DFT results

Within r2SCAN, ScAs2P3 [P21/m] is found to have a total magnetic moment per atom of 0.00 μB/atom.
GaRh3O6 [R3] was studied in r2SCAN, where its total magnetic moment per atom equals 0.00 μB/atom.
Ti2ZnAl3 [Cmmm] was studied in r2SCAN, where its total magnetic moment per atom equals 0.00 μB/atom.
Within r2SCAN, Ca2PdTiO6 [R3] is found to have a total magnetic moment per atom of 0.00 μB/atom.
Na2MoO4 [Fddd] was studied in r2SCAN, where its total magnetic moment per atom equals 0.00 μB/atom.
Within r2SCAN, sodium bismuthate(V) [Pm-3m] is found to have a total magnetic moment per atom of 0.00 μB/atom.
KAcSn2O6 [R32] was studied in r2SCAN, where its total magnetic moment per atom equals 0.00 μB/atom.
silver tungsten sulfide [I-4] was studied in r2SCAN, where its total magnetic moment per atom equals 0.00 μB/atom.